Simulation summary

At the transition-state theory on HSE06-D3(BJ)//r²SCAN+rVV10 level, the reaction [C2H3O2]* + Mo(C6H6)2 → [C2H3O2]Mo(C6H6)* + C6H6 at a full inhibitor layer of acetic acid (bound by AcOH + OH* → C2H3O2* + H2O; 3.4 per nm²), less one molecule per cell, on amorphous SiO2 with 4.1 OH/nm² (cell footprint 1.45 nm², gas pressure set to 10 Pa) (remark: not checked against measurements; from a constrained structure, not a true saddle; one patch of a glass that a learned potential made; the slab has a lower form; with estimated vibrations) shows an Arrhenius Ea of the reaction from the adsorbed state at 250 °C of 1.91 eV and a decadic logarithm of the rate coefficient in s⁻¹ for reaction out of the adsorbed state at 250 °C of -6.4.

At the transition-state theory on r²SCAN+rVV10 level, the reaction HfCp(NMe2)3 → C11H22HfN3* + H* (by C-H scission; HfCp(NMe2)3 = (cyclopentadienyl)tris(dimethylamido)hafnium) at a full inhibitor layer of HCOOH (bound by HCOOH → CHO2* + ½ H2; 7.4 per nm²), less one molecule per cell, on W(110) (clean surface) (cell footprint 1.48 nm², gas pressure set to 10 Pa) (remark: not checked against measurements; with estimated vibrations) shows an Arrhenius Ea of the reaction from the adsorbed state at 250 °C of 0.84 eV, a log10 of the prefactor of the reaction from the adsorbed state in s⁻¹ at 250 °C of 8.2, a decadic logarithm of the rate coefficient in s⁻¹ for reaction out of the adsorbed state at 250 °C of 0.1 and a base-10 logarithm of the reactive sticking coefficient, 250 °C of -10.0.